When zircon-type HfSiO<sub>4</sub> is calculated with DFT (LDA) (remark: doubtful: it includes the strain energy of another functional's geometry), the heat of formation is -3.58 eV per atom. In the lab, it shows a formation enthalpy of -2050.6 kJ/mol (hafnon (zircon structure), 298 K, drop solution calorimetry). We ran DFT-PBE on the (0001) surface of BaPb3 (R-3m) (5.7 Å film) and found that its density of states within about 0.2 eV of the Fermi energy is 0.448 states/eV per atom.